First-principles data

Task: estimate the PBEsol (partly with r²SCAN force constants) + T-matrix and Boltzmann transport result for substitutional platinum (Pt_Ge) in diamond-cubic germanium (space group #227) (uncharged) (remark: the same calculation in r2SCAN missed its lab check; rough, as its electronic state depends on the k-points; the host's gap nearly or wholly closes in this functional; rough, as an atom is too loosely held to be harmonic; the force constants are rough).
Answer: lattice thermal conductivity at 300 K (1e17 defects/cm³) 48.4 W/(m K), lattice thermal conductivity at 300 K (1e18 defects/cm³) 43.5 W/(m K), lattice thermal conductivity at 300 K (1e19 defects/cm³) 31.5 W/(m K), lattice thermal conductivity at 300 K (1e20 defects/cm³) 13.7 W/(m K) and lattice thermal conductivity at 300 K (1e21 defects/cm³) 3.28 W/(m K)

Q: What does r²SCAN + T-matrix and Boltzmann transport give for phosphorus on the oxygen site (P_O) in monoclinic gallium sesquioxide (3-fold O site (bonded to 2 tetrahedral Ga), q = -1, off-site P, without phonon–carrier scattering, orientational average) (remark: this method missed its lab check on dopants that give free carriers; the defect's scattering is probably a little low)?
A: The lattice thermal conductivity at 300 K (1e17 defects/cm³) is 18.7 W/(m K), the lattice thermal conductivity at 300 K (1e18 defects/cm³) is 18.7 W/(m K), the lattice thermal conductivity at 300 K (1e19 defects/cm³) is 18.0 W/(m K), the lattice thermal conductivity at 300 K (1e20 defects/cm³) is 14.3 W/(m K) and the lattice thermal conductivity at 300 K (1e21 defects/cm³) is 7.42 W/(m K).

Task: estimate the r²SCAN + T-matrix and Boltzmann transport result for Sr on Si's site in 3C-SiC (space group F-43m) (charge +2, 2 unpaired electrons, no free-carrier scattering, 1e20 defects/cm³) (remark: this method missed its lab check on dopants that give free carriers; the defect's scattering is probably a little low; leaves out scattering by the defect's spin or reorientation; may not be converged in the phonon mesh).
Answer: lattice thermal conductivity at 300 K (free paths limited by boundaries to 20 nm) 28.8 W/(m K), lattice thermal conductivity at 300 K (free paths limited by boundaries to 100 nm) 61.0 W/(m K) and lattice thermal conductivity at 300 K (free paths limited by boundaries to 1000 nm) 95.1 W/(m K)

Task: estimate the HSE06 (partly with r²SCAN force constants) + T-matrix and Boltzmann transport result for beryllium on the boron site (Be_B) in cubic boron monophosphide (N_defect = 1e20 cm^-3, charge state -1, free-carrier scattering omitted) (remark: the same calculation in r2SCAN missed its lab check on dopants that give free carriers).
Answer: lattice thermal conductivity at 300 K (free paths limited by boundaries to 20 nm) 31.8 W/(m K), lattice thermal conductivity at 300 K (free paths limited by boundaries to 100 nm) 87.0 W/(m K) and lattice thermal conductivity at 300 K (free paths limited by boundaries to 1000 nm) 206 W/(m K)

Q: What does HSE06 (partly with r²SCAN force constants) + T-matrix and Boltzmann transport give for Sb on P's site in zinc-blende InP (space group F-43m) (neutral) (remark: the same calculation in r2SCAN missed its lab check)?
A: The lattice thermal conductivity at 300 K (1e17 defects/cm³) is 71.3 W/(m K), the lattice thermal conductivity at 300 K (1e18 defects/cm³) is 68.2 W/(m K), the lattice thermal conductivity at 300 K (1e19 defects/cm³) is 53.7 W/(m K), the lattice thermal conductivity at 300 K (1e20 defects/cm³) is 31.6 W/(m K) and the lattice thermal conductivity at 300 K (1e21 defects/cm³) is 15.1 W/(m K).

Q: What does r²SCAN + T-matrix and Boltzmann transport give for zinc in an interstitial position (Zn_i) in c-diindium trioxide (N_defect = 1e20 cm^-3, charge state +2, free-carrier scattering omitted) (remark: this method missed its lab check on dopants that give free carriers; the defect's scattering is probably a little low)?
A: The lattice thermal conductivity at 300 K (with only the defect's force-constant change, as if it had no mass) is 9.47 W/(m K).

Q: What does HSE06 (partly with r²SCAN force constants) + T-matrix and Boltzmann transport give for interstitial H in zinc-blende GeSi (space group F-43m) (ordered model, charge -1, no free-carrier scattering, 1e20 defects/cm³) (remark: the same calculation in r2SCAN missed its lab check on dopants that give free carriers; from a small supercell, whose images affect the defect strongly; the real, disordered material conducts heat much less well)?
A: The lattice thermal conductivity at 300 K (free paths limited by boundaries to 20 nm) is 9.25 W/(m K), the lattice thermal conductivity at 300 K (free paths limited by boundaries to 100 nm) is 21.9 W/(m K) and the lattice thermal conductivity at 300 K (free paths limited by boundaries to 1000 nm) is 46.7 W/(m K).

Q: What does HSE06 (partly with r²SCAN force constants) + T-matrix and Boltzmann transport give for arsenic on the aluminum site (As_Al) in B3 aluminium antimonide (charge q = 0, n_def = 1×10²⁰ cm⁻³) (remark: the same calculation in r2SCAN missed its lab check; from a small supercell, whose images affect the defect strongly)?
A: The lattice thermal conductivity at 300 K (free paths limited by boundaries to 20 nm) is 4.48 W/(m K), the lattice thermal conductivity at 300 K (free paths limited by boundaries to 100 nm) is 8.70 W/(m K) and the lattice thermal conductivity at 300 K (free paths limited by boundaries to 1000 nm) is 14.0 W/(m K).

Q: What does r²SCAN + T-matrix and Boltzmann transport give for interstitial Fe in C (space group Fd-3m) (charge -1, 1 unpaired electron, no free-carrier scattering) (remark: this method missed its lab check on dopants that give free carriers; leaves out scattering by the defect's spin or reorientation; rough, as its spin state depends on the k-points)?
A: The lattice thermal conductivity at 300 K (1e17 defects/cm³) is 2300 W/(m K), the lattice thermal conductivity at 300 K (1e18 defects/cm³) is 2030 W/(m K), the lattice thermal conductivity at 300 K (1e19 defects/cm³) is 1050 W/(m K) and the lattice thermal conductivity at 300 K (1e20 defects/cm³) is 258 W/(m K).

Q: What does PBEsol (partly with r²SCAN force constants) + T-matrix and Boltzmann transport give for Ta on Ga's site in wurtzite GaN (space group P63mc) (charge +2, no free-carrier scattering, 1e20 defects/cm³, averaged over directions) (remark: the same calculation in r2SCAN missed its lab check on dopants that give free carriers; the defect's scattering is probably a little low; from a small supercell, whose images affect the defect strongly)?
A: The lattice thermal conductivity at 300 K (with only the defect's force-constant change) is 152 W/(m K).

Q: What does HSE06 (partly with r²SCAN force constants) + T-matrix and Boltzmann transport give for scandium on the indium site (Sc_In) in zinc blende indium monoarsenide (space group #216) (charge q = 0, n_def = 1×10²⁰ cm⁻³) (remark: the same calculation in r2SCAN missed its lab check)?
A: The lattice thermal conductivity at 300 K (free paths limited by boundaries to 20 nm) is 2.96 W/(m K), the lattice thermal conductivity at 300 K (free paths limited by boundaries to 100 nm) is 5.98 W/(m K) and the lattice thermal conductivity at 300 K (free paths limited by boundaries to 1000 nm) is 11.2 W/(m K).

Task: estimate the PBEsol (partly with r²SCAN force constants) + T-matrix and Boltzmann transport result for the As vacancy in c-boron monoarsenide (q = +1, no scattering by free electrons or holes) (remark: the same calculation in r2SCAN missed its lab check on dopants that give free carriers; rough, as it's largely extrapolated to long waves; from a small supercell, whose images affect the defect strongly; a lower structure may have been missed; this charge state may not be the stable one).
Answer: lattice thermal conductivity at 300 K (1e21 defects/cm³) 29.7 W/(m K)

Task: estimate the PBEsol (partly with r²SCAN force constants) + T-matrix and Boltzmann transport result for magnesium on the gallium site (Mg_Ga) in zinc blende gallium monoarsenide (space group #216) (q = -1, no scattering by free electrons or holes) (remark: the same calculation in r2SCAN missed its lab check on dopants that give free carriers; the defect's scattering is probably a little low).
Answer: lattice thermal conductivity at 300 K (1e17 defects/cm³) 35.9 W/(m K), lattice thermal conductivity at 300 K (1e18 defects/cm³) 35.7 W/(m K), lattice thermal conductivity at 300 K (1e19 defects/cm³) 34.1 W/(m K), lattice thermal conductivity at 300 K (1e20 defects/cm³) 25.9 W/(m K) and lattice thermal conductivity at 300 K (1e21 defects/cm³) 12.7 W/(m K)

Q: What does r²SCAN + T-matrix and Boltzmann transport give for Sb on Si's site in beta-Si3N4 (space group P63/m) (charge -1, Sb relaxed off the site, like an interstitial beside a vacancy, no free-carrier scattering, 1e20 defects/cm³) (remark: this method missed its lab check on dopants that give free carriers; the defect's scattering is probably a little low; this method makes the pure crystal's conductivity far too high)?
A: The lattice thermal conductivity at 300 K (perpendicular to c) is 51.3 W/(m K) and the lattice thermal conductivity at 300 K (along c) is 90.0 W/(m K).

Q: What does HSE06 (partly with r²SCAN force constants) + T-matrix and Boltzmann transport give for niobium on the zinc site (Nb_Zn) in ZnInGaO4 (IGZO) (space group #160) (ordered structure, charge state +3, phonon-carrier scattering neglected, defect concentration 1×10²⁰ cm⁻³, directionally averaged) (remark: the same calculation in r2SCAN missed its lab check on dopants that give free carriers; the defect's scattering is probably a little low; the real, disordered material conducts heat much less well)?
A: The lattice thermal conductivity at 300 K (with only the defect's force-constant change) is 18.0 W/(m K).

Task: estimate the HSE06 (partly with r²SCAN force constants) + T-matrix and Boltzmann transport result for manganese on the aluminum site (Mn_Al) in corundum (aluminum(III) oxide) (isotropic average, defect density 1e20 cm-3, -1 charge state, 5 unpaired spins, electron-phonon scattering not included) (remark: the same calculation in r2SCAN missed its lab check on dopants that give free carriers; the defect's scattering is probably a little low; leaves out scattering by the defect's spin or reorientation).
Answer: lattice thermal conductivity at 300 K (free paths limited by boundaries to 20 nm) 11.1 W/(m K), lattice thermal conductivity at 300 K (free paths limited by boundaries to 100 nm) 17.6 W/(m K) and lattice thermal conductivity at 300 K (free paths limited by boundaries to 1000 nm) 25.8 W/(m K)

Q: What does r²SCAN + T-matrix and Boltzmann transport give for La on Al's site in zinc-blende AlAs (space group F-43m) (neutral, 1e20 defects/cm³) (remark: this method missed its lab check)?
A: The lattice thermal conductivity at 300 K (with only the defect's mass change) is 37.8 W/(m K) and the lattice thermal conductivity at 300 K (with only the defect's force-constant change) is 27.8 W/(m K).

Q: What does r²SCAN + T-matrix and Boltzmann transport give for indium on the zinc site (In_Zn) in wurtzite zinc monoxide (space group #186) (defects of charge +1 at 1×10²⁰ cm⁻³, no scattering by free electrons or holes, mean over crystal directions) (remark: this method missed its lab check on dopants that give free carriers; the defect's scattering is probably a little low)?
A: The lattice thermal conductivity at 300 K (with only the defect's force-constant change) is 42.4 W/(m K).

Task: estimate the PBEsol (partly with r²SCAN force constants) + T-matrix and Boltzmann transport result for oxygen on the phosphorus site (O_P) in cubic aluminum monophosphide (1×10²⁰ cm⁻³ defects in the +1 charge state, O displaced from the lattice site on relaxation, without phonon–carrier scattering) (remark: the same calculation in r2SCAN missed its lab check on dopants that give free carriers; the defect's scattering is probably a little low).
Answer: lattice thermal conductivity at 300 K (with only the defect's force-constant change) 40.8 W/(m K)

Task: estimate the r²SCAN + T-matrix and Boltzmann transport result for boron on the magnesium site (B_Mg) in MgO (magnesium monoxide) (space group #225) (neutral defect with 1 unpaired electron, boron relaxed off-center) (remark: this method missed its lab check; leaves out scattering by the defect's spin or reorientation).
Answer: lattice thermal conductivity at 300 K (1e17 defects/cm³) 53.8 W/(m K), lattice thermal conductivity at 300 K (1e18 defects/cm³) 53.5 W/(m K), lattice thermal conductivity at 300 K (1e19 defects/cm³) 51.6 W/(m K), lattice thermal conductivity at 300 K (1e20 defects/cm³) 40.3 W/(m K) and lattice thermal conductivity at 300 K (1e21 defects/cm³) 21.2 W/(m K)

Task: estimate the PBEsol (partly with r²SCAN force constants) + T-matrix and Boltzmann transport result for carbon on the oxygen site (C_O) in monoclinic hafnium(IV) oxide (space group #14) (O site with CN = 3, charge q = +4, C off-site after optimization, akin to a close interstitial–vacancy pair, carrier scattering excluded, directional avg.) (remark: the same calculation in r2SCAN missed its lab check on dopants that give free carriers; the defect's scattering is probably a little low; the host's anharmonic force constants fit less well than usual).
Answer: lattice thermal conductivity at 300 K (1e17 defects/cm³) 13.1 W/(m K), lattice thermal conductivity at 300 K (1e18 defects/cm³) 13.0 W/(m K), lattice thermal conductivity at 300 K (1e19 defects/cm³) 12.3 W/(m K), lattice thermal conductivity at 300 K (1e20 defects/cm³) 8.86 W/(m K) and lattice thermal conductivity at 300 K (1e21 defects/cm³) 4.04 W/(m K)

Q: What does HSE06 (partly with r²SCAN force constants) + T-matrix and Boltzmann transport give for magnesium on the tin site (Mg_Sn) in cassiterite (tin(IV) oxide) (-2 charge state, excluding phonon scattering by free carriers, isotropic average) (remark: the same calculation in r2SCAN missed its lab check on dopants that give free carriers; the defect's scattering is probably a little low)?
A: The lattice thermal conductivity at 300 K (1e17 defects/cm³) is 47.7 W/(m K), the lattice thermal conductivity at 300 K (1e18 defects/cm³) is 47.6 W/(m K), the lattice thermal conductivity at 300 K (1e19 defects/cm³) is 46.3 W/(m K), the lattice thermal conductivity at 300 K (1e20 defects/cm³) is 38.1 W/(m K) and the lattice thermal conductivity at 300 K (1e21 defects/cm³) is 19.4 W/(m K).

Task: estimate the PBEsol (partly with r²SCAN force constants) + T-matrix and Boltzmann transport result for the N vacancy in w-indium mononitride (defects of charge +3 at 1×10²⁰ cm⁻³, no scattering by free electrons or holes, mean over crystal directions) (remark: the same calculation in r2SCAN missed its lab check on dopants that give free carriers; the defect's scattering is probably a little low; the host's gap nearly or wholly closes in this functional; a lower structure may have been missed; this charge state may not be the stable one).
Answer: lattice thermal conductivity at 300 K (free paths limited by boundaries to 20 nm) 8.08 W/(m K), lattice thermal conductivity at 300 K (free paths limited by boundaries to 100 nm) 15.5 W/(m K) and lattice thermal conductivity at 300 K (free paths limited by boundaries to 1000 nm) 25.0 W/(m K)